{"formula": "tetragonal SnTiO4", "sg": "#109", "xc": "rigid-ion Morse (force field)", "cell volume per atom [Å3/atom]": 11.2}
{"formula": "monoclinic lithium zirconate", "xc": "GGA-PBE", "cell volume per atom [Å3/atom]": 10.4}
{"formula": "cubic HfNF", "sg": "#216", "xc": "r²SCAN", "cell volume per atom [Å3/atom]": 11.3}
{"formula": "Ba2SrHf3O9", "sg": "Cmmm", "xc": "GGA-PBE", "cell volume per atom [Å3/atom]": 14.8}